Computed values

[HSE06 on r2SCAN geometries] In2O3 (Ia-3) doped with fluorine to 9.5×10²⁰ cm⁻³ (2.08% of the oxygen sites), neutral dopants in a periodic supercell, undoped r2SCAN lattice parameters, without SOC (remark: not checked against measurements): relative band velocity at EF (doped/undoped, with the dopant-array band-folding correction) = 1.01, unfolded spectral weight at the Fermi level = 99 %, F band character at EF = 0.6 %, pre-doping band weight on the replaced atom at EF = 1.0 %
[LAK on r2SCAN geometries] SnO2 (P42/mnm) with Mo on 3.12% of the Sn sites (8.6×10²⁰ cm⁻³), periodic array of neutral dopants, at the undoped r2SCAN lattice, no spin-orbit coupling (remark: not checked against measurements): folding-corrected conduction band slope dE/dk relative to the undoped band's, at the energy one electron per dopant would fill up to = 0.98, fraction of spectral weight remaining in the unfolded conduction band at the one-electron-per-dopant filling level = 97 %, projection of the conduction band onto Mo atoms at the Fermi energy for one electron per dopant atom = 0.5 %, pre-doping CB weight on the replaced atom at EF for 1 e⁻ per dopant = 1.8 %
[DFT (r2SCAN)] Ga-substituted Si3Ge (P-4m2, 12.5% of the Ge sublattice, dopant concentration 1.5×10²¹ cm⁻³), ordered alloy, neutral dopants in a periodic supercell, undoped r2SCAN lattice parameters, without SOC (remark: not checked against measurements): relative band velocity at EF (doped/undoped, with the dopant-array band-folding correction) = 1, unfolded spectral weight at the Fermi level = 84 %, Ga band character at EF = 9.3 %, pre-doping band weight on the replaced atom at EF = 4.2 %
[DFT (r2SCAN)] As-substituted Si3Ge (P-4m2, 12.5% of the Ge sublattice, dopant concentration 1.5×10²¹ cm⁻³), ordered alloy, neutral dopants in a periodic supercell, undoped r2SCAN lattice parameters, without SOC (remark: not checked against measurements): relative band velocity at EF (doped/undoped, with the dopant-array band-folding correction) = 1, unfolded spectral weight at the Fermi level = 94 %, As band character at EF = 7.7 %, pre-doping band weight on the replaced atom at EF = 4.4 %
[LAK on r2SCAN+rVV10 geometries] hexagonal 2H-MoSe2 (P63/mmc) with Mo sites 2% occupied by Ta (3.2×10²⁰ dopants/cm³), bulk layered material, ordered neutral dopants, lattice constants fixed at pristine r2SCAN+rVV10 values, SOC neglected (remark: not checked against measurements): relative band velocity at EF (doped/undoped, with the dopant-array band-folding correction) = 0.96, unfolded spectral weight at the Fermi level = 81 %, Ta band character at EF = 3.8 %, pre-doping band weight on the replaced atom at EF = 1.4 %
[HSE06 on r2SCAN geometries] β-Ga2O3 (C2/m) with Sn on 8.33% of the Ga sites (3.2×10²¹ cm⁻³), periodic array of neutral dopants, site beside 6 O, at the undoped r2SCAN lattice, site symmetry m, no spin-orbit coupling (remark: not checked against measurements): relative band velocity at EF (doped/undoped, with the dopant-array band-folding correction) = 1.02, unfolded spectral weight at the Fermi level = 88 %, Sn band character at EF = 15 %, pre-doping band weight on the replaced atom at EF = 4.1 %
[LAK on r2SCAN geometries] c-Ge (Fd-3m) at a substitutional P doping level of 3.4×10²⁰ cm⁻³ (atomic fraction 0.781%), neutral dopants in a periodic supercell, undoped r2SCAN lattice parameters, without SOC, CBM taken at L (remark: not checked against measurements; the mass is rough, as the band is strongly mixed): relative band velocity at EF (doped/undoped, with the dopant-array band-folding correction) = 0.94
[LAK on r2SCAN geometries] SiGe (F-43m) at 6.25% C occupancy of the Ge site (1.5×10²¹ C atoms per cm³), ordered alloy, neutral dopants in a periodic supercell, undoped r2SCAN lattice parameters, without SOC (remark: not checked against measurements): folding-corrected conduction band slope dE/dk relative to the undoped band's, at the energy one electron per dopant would fill up to = 0.95, fraction of spectral weight remaining in the unfolded conduction band at the one-electron-per-dopant filling level = 85 %, projection of the conduction band onto C atoms at the Fermi energy for one electron per dopant atom = 3.4 %, pre-doping CB weight on the replaced atom at EF for 1 e⁻ per dopant = 3.3 %